Simulation summary

[PET-OMat-S (machine-learned potential)] w-BN in P63mc, no. 186, +1.5% shear, axes [11-20] and [1-100]: E_strain = 1.557 meV atom⁻¹, shear stress = 5.660 GPa
[HSE12] rhombohedral LaFeO3, -3% uniaxial strain parallel to [0001]: maximum spin magnetic moment on a single atom = 4.228 Bohr magnetons; vs experimental value: unstrained LaFeO3 (orthorhombic perovskite, Pnma): ordered moment 4.4 μB (for Fe, neutron diffraction)